Computed values

Task: estimate the r²SCAN+rVV10 result for a single Cu self-adatom on Cu(110) under 1.5% biaxial compression.
Answer: distance to the nearest Cu atom (at the easiest hop's saddle) 2.29 Å, height above the clean surface's outermost atom (at the easiest hop's saddle) 1.09 Å, Bader charge (at the easiest hop's saddle) 0.01 e and magnitude of its Hirshfeld spin moment (at the easiest hop's saddle) 0.00 μB